DFT results

Al3AuCa3Ge2 (P31m, no. 157), neutral calcium monovacancy, 27-atom supercell by HSE06 => DOS near EF (about ±0.4 eV) 0.230 states/eV per atom
Ga2Zn3Sr (P6/mmm, no. 191), neutral oxygen in an interstitial position, 36-atom supercell by HSE06 => DOS near EF (about ±0.4 eV) 0.265 states/eV per atom